| compound | system | theory | distance from the Ir atom to its nearest neighbour, C (charge +1) [Å] | displacement of the Ir atom from the lattice site (charge +1) [Å] | distance from the Ir atom to its nearest neighbour, C (charge 0) [Å] | displacement of the Ir atom from the lattice site (charge 0) [Å] |
|---|---|---|---|---|---|---|
| zincblende SiC | substitutional Ir on the Si site | DFT-HSE06 | 1.97 | 0.01 | 1.99 | 0.01 |